1. a free-standing (100) film of 6 cation layers cut from polar orthorhombic (Pca21) HfO2, polar axis c, 1×2 cell, bare, doped with 2 Lu for Hf and 1 O vacancy per 51 Å² cell, dopants in the second cation layer: LDA on r²SCAN+rVV10 geometries (remark: the same calculation in r2SCAN+rVV10 missed its lab check; the doped film is only metastable with the dopants in the middle; includes a rearrangement of a face with the dopants in the middle) E(Lu at site) − E(Lu at mid-film), negative if favorable -0.190 eV per Lu